triclinic calcium zinc mercury arsenide (Ca$_{4}$Zn$_{3}$HgAs$_{4}$) (P1, No. 1)
functional: DFT (LDA)
remark: doubtful: it includes the strain energy of another functional's geometry
enthalpy of mixing ΔH$_{mix}$ from the C2/m end members CaZnAs and CaHgAs: -5.860 meV/atom

Ca4ZnHg3As4 (P1)
functional: DFT-HSE06
enthalpy of mixing ΔH$_{mix}$ from the C2/m end members CaZnAs and CaHgAs: -10.31 meV/atom